Simulation summary

According to DFT (r2SCAN), diffusion of the interstitial C in bulk CsCl-type NiAl (remark: not checked against measurements) has an activation energy for migration of 0.43 eV.
At the LAK on r2SCAN geometries level, a Zn atom (bonded to 5 O; to 4 O without the defect; 3.17 Å from the defect) at interstitial H (charge -1; as a hydroxyl; nearest metals Ga at 2.4 Å, Ga at 2.5 Å, Zn at 2.5 Å, Zn at 3.2 Å and In at 3.4 Å) in amorphous InGaZnO4 of low density (4.75 g/cm³) (remark: such values missed their lab check; a learned potential made the glass; metals trap two of the electrons, and in HSE06 such forms are almost never as stable as charge +1; includes a lasting rearrangement of the glass) shows a ⁶⁷Zn NQCC (C_Q) of 25.0 MHz.
According to PBEsol ΔSCF on r2SCAN+rVV10 geometries, a Hf atom (in C12H30HfN3; bonded to 3 N, and to 2 O of the surface) of the adsorbed product of the step O-H* + Hf(NEt2)4 → O-Hf(NEt2)3* + HNEt2 on α-cristobalite SiO₂(101) with 4.9 Q³ silanols/nm² (coverage 0.61 × 10¹⁴ cm⁻²) (remark: not checked against measurements; the product may have lower forms; less sure for a transition metal in a compound) has a core-level Hf 4f7/2 binding-energy shift (relative to Hf bonded to 4 N in gaseous Hf(NEt2)4) of 0.78 eV.
At the ωB97M-V//ωB97X-D3(BJ) level, gaseous ZrCpF (name: (cyclopentadienyl)fluorozirconium) (remark: a ground state's spin is unsure) shows an energy of the relaxed anion relative to the anion at the neutral geometry of -0.02 eV.
According to ωB97M-V//ωB97X-D3(BJ), gaseous Nb(NtBu)Cl (name: (tert-butylimido)chloroniobium) (remark: a ground state's spin is unsure) has a niobium 4d content of the orbital containing the added electron in the relaxed negative ion of 70 %, a niobium 5s content of the orbital containing the added electron in the relaxed negative ion of 24 %, a proportion of the additional electron's orbital in the relaxed negative ion not described by the free atoms' occupied shells of 4 % and a root-mean-square (RMS) radius of the orbital occupied by the extra electron in the geometry-optimized anion of 1.6 Å.
According to r2SCAN+rVV10//rev-vdW-DF2, scission of surface-bound SiClCH₃ into surface-bound CH₃ and SiCl on Ru(0001) (remark: the same calculation in rev-vdW-DF2 missed its lab check) has an activation barrier relative to the adsorbed reactant of 0.68 eV.
According to B2GP-PLYP-D3(BJ)//ωB97X-D3(BJ), the gas-phase electron–CuCl(NH₃) collision process yielding the Cu(NH₃)⁺ fragment ion, a neutral Cl atom and 2 free electrons (remark: not checked against measurements) has a thermodynamic energy threshold E_thr at 0 K of 10.74 eV.
According to PBEsol ΔSCF on HSE06 geometries, an Al atom (bonded to 4 O at 1.81 to 2.05 Å and 1 N at 1.90 Å; bonded to the added N; 2.1 Å into the amorphous Al2O3 from the interface) at an O vacancy with added NH (charge 0; at the interface) in a stack of amorphous Al2O3 on amorphous InGaZn4O7 (remark: atoms' shifts narrowly missed their lab check; one small model of the interface; includes a wider rearrangement of the stack; atoms move off their sites; the frozen core made Al's shifts 12% off in test molecules) has an Al 2p binding energy shift relative to the average inside the defect-free amorphous Al₂O₃ of -0.42 eV, an aluminum 2p chemical shift excluding final-state screening, referred to the average photoemission line inside the amorphous Al₂O₃ film without the defect of -0.25 eV and a total minus initial-state Al 2p BE shift, both measured from the mean line inside the amorphous Al₂O₃ with the defect absent of -0.17 eV.
At the DFT (r2SCAN) level, a defect pair of a H interstitial and a H interstitial in corundum (aluminum(III) oxide) (net charge +2 e) shows an Al Bader charge (one atom, 3.5 Å from the defect center) of 2.51 e, an Al Bader charge (one atom, 3.6 Å from the defect center) of 2.51 e and an Al Bader charge (one atom, 5.0 Å from the defect center) of 2.51 e.
At the LAK on r2SCAN geometries level, a Zn atom (neighbours O at 1.88, 1.92, 2.00 and 2.12 Å; nearest metal Ga at 2.81 Å; 7.08 Å from the defect) at an O vacancy holding one H (charge 0; as H on metal; the missing O was bonded to 2 Ga and 1 Zn; nearest metals Zn at 1.8 Å, Ga at 1.8 Å, Ga at 2.4 Å, Ga at 3.0 Å and Ga at 3.3 Å) in amorphous Ga-Zn-O with Ga:Zn = 2:1 (remark: a learned potential made the glass; this form is never the stable one in HSE06) shows a s-projected atomic spin population (PAW sphere) of 0.004 electrons, a p contribution to the atom's net spin in its projector augmented-wave (PAW) sphere of 0.003 electrons and a d-projected spin population within the atomic PAW sphere of 0.001 electrons.
At the r2SCAN+rVV10 level, Ru_ad on free-standing ML 2H-WSe₂ (remark: the same atoms are lower as another defect; not checked against measurements) shows a neutral defect formation energy (hcp ruthenium reference) of 4.49 eV.
At the r2SCAN + spin-orbit coupling level, La₂Sn₅ (space group Cmmm) (after r2SCAN structural relaxation, unit cell with a < c < b) shows a G/A (ballistic) across (111) of 0.265 ×10¹⁵ S/m².
According to HSE06 ΔSCF on r2SCAN geometries, a defect pair of a Sn-on-Hf substitution and a H interstitial in monoclinic hafnium(IV) oxide (charge -1, atom: O with 2 Hf at 2.04 to 2.08 Å and 1 Sn at 2.15 Å, 2.1 Å from the defect) (remark: such values missed their lab check) has an O 1s XPS chemical shift vs. the equivalent site in the defect-free crystal of -0.43 eV and an O 1s XPS chemical shift vs. the mean of all oxygen sites in the defect-free crystal of -0.69 eV.
At the r2SCAN ΔSCF level, an O atom (bonded to 4 Hf at 2.16 to 2.37 Å; 4.4 Å into the amorphous HfO2 from the electrode's outer plane) in a stack of TiN(001)/amorphous HfO₂/TiN(001) (remark: atoms' shifts narrowly missed their lab check; one small model of the interface; the stack has a lower, rebuilt form; the oxide's binding energies are probably too high) shows a Fermi-level-referenced O 1s binding energy (calibrated with one measured line) of 531.77 eV.
According to LC-ωPBE-D3(BJ)/SMD//B3LYP-D4, OH⁻-mediated Zr–O bond scission in the ZrO₂ model cluster Zr(OH)₂F-OZr(OH)₃ in water (microsolvated by 3 additional H2O, c(etchant) = 1 mol/L, bond hydrolysis) (remark: this method missed its lab check; the change with temperature is unreliable; the metal has fewer neighbors than in many solids, so may react far more easily than its film; the metal may hold too few waters; ωB97M-V's barriers on metals are below measured ones; forms with a further bridge, which can be much lower, were left out) has a log10 k (Eyring, per bond, k in s⁻¹, 80 °C, 1 M etchant) of 4.4.
According to r2SCAN+rVV10, Si(111), with one H on each top Si atom, after replacing 7.8 H per nm² by Cl (1.15 nm² cell) (remark: from a provisional projection) has an arithmetic mean of the Cl-Si ICOHP over added Cl atoms bonded to 1 Si of -7.13 eV and a mean chlorine–silicon bond order (ICOBI) for added chlorine bound to 1 Si of 0.91.
At the ωB97M-V//r2SCAN+rVV10 level, SnCl₄ adsorbed on single-layer MoS₂ without a substrate (adsorbed without dissociation, 0.72/nm²) (remark: not checked against measurements) shows a ΔE_ads (negative means binding) of -0.52 eV.
According to r2SCAN+rVV10//rev-vdW-DF2, the reaction CH2CH2I* → CH2ICH* + H* on Mo(110) (remark: the same calculation in rev-vdW-DF2 missed its lab check; a reactant or product has no intact minimum) has an activation barrier relative to the adsorbed reactant of 0.51 eV.
According to DFT (r2SCAN), the Σ31 (651)[-111] symmetric tilt grain boundary in rock-salt TiN has a d_min(N-N) of 2.58 Å, a shortest N–Ti interatomic distance of 1.91 Å and a d_min(Ti-Ti) of 2.63 Å.
According to PBE0-D3(BJ)//ωB97X-D3(BJ), the gas-phase dissociative ionization e⁻ + InBr3(py) → InBr2(py) + Br⁺ + 2 e⁻ (py: pyridine) (remark: not checked against measurements) has a thermodynamic energy threshold E_thr at 0 K of 15.19 eV.
According to hybrid DFT (HSE06), H at an interstitial site in amorphous In-Ga-Zn oxide (In:Ga:Zn = 2:1:3 at. ratio) (162-atom model no. 7) (remark: a learned potential made the glass; not checked against measurements; the RPA puts such levels lower in energy) has a (+1/-1) CTL below the CBM (minimum-energy site for each charge, hydridic H only at -1) of -0.90 eV and a (+1/-1) charge transition level below the conduction band minimum, between the most stable site of each charge state of -0.18 eV.
At the RPBE level, 5-atom Mo cluster on the Ag(111) surface (before reaction with the surface) (remark: the same calculation in r2SCAN+rVV10 missed its lab check; rests on an intact structure that is metastable against reacting with the surface) shows an energy of the heaped or upright form less the flat-lying form of -0.95 eV.
According to PBEsol + dilute-defect thermodynamics, dinickel silicide (Ni₂Si) (space group Pnma) (0.2 at.% Si-rich) (remark: the same calculation in r2SCAN missed its lab check on diffusion in compounds; a lower path may exist) has a total effective barrier to diffusion via V_Si in the a direction at 300 °C, formation and migration included of 4.93 eV, an apparent a-axis diffusion activation energy at 300 °C, Ni antisite–vacancy complex mechanism, formation plus migration of 8.16 eV and a Q2V,eff (∥ a, 300 °C), E_f,2V + Em,2V of 3.70 eV.
At the DD-RSH-CAM level, a F-on-Se substitution in cristobalite-like germanium(IV) selenide (space group I-42d) (remark: this method missed its lab check) shows a most positive stable charge state of 1 e and a lowest charge state that is stable of -1 e.
At the DFT (LDA) level, Si-doped m-HfO₂ (space group P21/c), 6.25 cat.% Si, with uncompensated O vacancies at 1.56% of O sites (zero stress, one Hf₃₀Si₂O₆₃ special quasirandom structure (SQS)) (remark: not checked against measurements) shows a mean strain-clamped static permittivity, electronic plus ionic of 17.7, an average ion-clamped dielectric constant ε∞ of 5.00, a lowest principal low-frequency permittivity at constant strain, electronic plus ionic of 15.1, an intermediate principal static dielectric constant at constant strain of 18.0 and a highest principal static relative permittivity at constant strain of 20.0.
At the harmonic transition-state theory on r2SCAN+rVV10//rev-vdW-DF2 level, the reaction CH3NH2* → CH3* + NH2* on Al-terminated RuAl(100) (remark: the same calculation in rev-vdW-DF2 missed its lab check on barriers; the program warned about an electronic state) shows a 200 °C forward rate constant, log10(k/s⁻¹) of -5.6, a 300 °C forward rate constant, log10(k/s⁻¹) of -2.2 and a 400 °C forward rate constant, log10(k/s⁻¹) of 0.2.
According to rev-vdW-DF2, the step in which adsorbed CH₂CCCHCHCH and adsorbed O react to give adsorbed CH₂CCCHCHC and adsorbed OH on Rh(211) (remark: not checked against measurements) has a reaction energy at infinite separation of the adsorbed species of -0.43 eV.
According to r2SCAN-D4//ωB97X-D3(BJ), the gas-phase ion-pair formation e⁻ + SiH3(SiMe3) → SiH3⁻ + SiMe3⁺ + e⁻ (remark: not checked against measurements) has a thermodynamic energy threshold E_thr at 0 K of 8.13 eV.
According to r2SCAN+rVV10, a hexagonal wurtzite GaN(0001) slab between the O-terminated (101) surfaces of two RuO₂ electrodes shorted together (8 cation planes thick, rutile RuO2 strained to fit the film, single domain, at the interface that the polarization points toward) (remark: not checked against measurements; the electrode is strained by up to 5.2%; an electrode reconstructed; an interface reacted) has a Ga(film)–O(electrode) contacts per unit interface area of 8.6 per nm², a shortest distance from a film gallium atom to an electrode oxygen atom of 1.86 Å, a mean contact distance between the film's gallium and the electrode's oxygen atoms of 1.91 Å, a Ga(film)–Ru(electrode) contacts per unit interface area of 5.7 per nm², a shortest distance from a film gallium atom to an electrode ruthenium atom of 2.63 Å and a mean contact distance between the film's gallium and the electrode's ruthenium atoms of 2.78 Å.
At the ωB97M-V//ωB97X-D3(BJ) level, the gas-phase dissociation disilazane⁺ → NSi2H6⁺ (rearranged) + H (remark: not checked against measurements) shows a ΔE of dissociation at 0 K of 1.14 eV.
At the transition-state theory on r2SCAN+rVV10 level, the reaction SiCl2(g) + Cl* → SiCl3* (insertion in a surface bond) at a surface Si atom on Cl-passivated Si₀.₅Ge₀.₅(001)-(2×1) strained to the Si lattice constant (−2.0%) (lateral cell area of 2.36 nm²) (remark: not checked against measurements; one random arrangement of the alloy) shows a log10[k(800 °C)/s⁻¹], starting from the adsorbed state of 10.0.
According to rev-vdW-DF2 with spin-orbit coupling, bilayer SnSe₂ (antiparallel, AbC AcB stacking) (biaxial strain of -4%, stacking sequence read from the bottom up, capital letters denote anions) (remark: not checked against measurements) has an interlayer electrostatic potential difference (top minus bottom, averaged over each layer's atoms) of 26.3 mV.